Computed values

rev-vdW-DF2 gives Hf(HCl)(NH)Cl₃/HfN(100) with mixed Hf/N termination (remark: some starts fell apart, so it may be short-lived) a Hf-N bond length within the adsorbate of 1.99 Å and a N-H bond length within the adsorbate of 1.02 Å.